Computed values

| compound | symmetry | system | method | remark | average bond length change upon relaxation from the ideal cut [%] | maximum transverse internuclear separation d_max in the wire [angstrom] |
|---|---|---|---|---|---|---|
| IrAl3 | P63/mmc | isolated [2-1-10] nanowire with a diameter of 1.35 nm, made, modeled as a periodic Al30Ir10 cell of 40 atoms | r2SCAN | - | -0.5 | 12.6 |
| MoP | P-6m2 | free-standing 2.05 nm diameter [0001] nanowire, 73 atoms per repeat, as Mo37P36 | r2SCAN | magnetic here, unlike the bulk, perhaps spuriously | -0.7 | 19.4 |
| Nb | Im-3m | free-standing 1.54 nm diameter [110] nanowire, 48 atoms per repeat | r2SCAN | magnetic here, unlike the bulk, perhaps spuriously | -1.8 | 14.6 |